Compound  Space group  System  Functional  Remark  Principal component of A(¹⁷⁷Hf) with the smallest absolute value [MHz]  ¹⁷⁷Hf principal hyperfine coupling constant (middle by magnitude) [MHz]  Largest-magnitude principal value of the ¹⁷⁷Hf hyperfine tensor [MHz]
HZO (HfZrO<sub>4</sub>)  Pc  Si on the Hf site neighboring Si on the Hf site, polar orthorhombic phase, Hf and Zr in alternate (001) planes, charge -1, spin 1/2, about C1 symmetry, nucleus: Hf with 7 O at 2.10 to 2.24 Å, 3.68 Å from the atom with the most spin  hybrid DFT (HSE06)  hardly checked against measurements for such a metal; this charge is never the stable one; the isotropic part lacks core polarization  12.8  13.7  14.1
monoclinic HfO2  P21/c  Sr on Hf's site next to Ta on Hf's site, charge -2, spin 1/2, about C1 symmetry, nucleus: Hf with 7 O at 2.04 to 2.25 Å, 3.54 Å from the atom with the most spin  hybrid DFT (HSE06)  hardly checked against measurements for such a metal; the isotropic part lacks core polarization  5.88  6.46  6.80
hexagonal germanium dioxide  -  Hf on the Ge site neighboring Hf on the Ge site, charge +1, spin 1/2, about C1 symmetry, nucleus: Hf with 5 O at 1.92 to 2.28 Å, part of the defect, 2.13 Å from the atom with the most spin  hybrid DFT (HSE06)  a lower, rearranged state exists; the isotropic part lacks core polarization  -29.2  -29.9  -31.2
HfSiO4  I41/amd  F on O's site next to interstitial H, charge -1, spin 1/2, about C1 symmetry, nucleus: Hf with 7 O at 2.16 to 2.34 Å and 1 F at 2.26 Å, with the most spin  hybrid DFT (HSE06)  hardly checked against measurements for such a metal; this charge is never the stable one; the orbital term is left out, and may be large; the isotropic part lacks core polarization  -7.63  -26.9  -61.7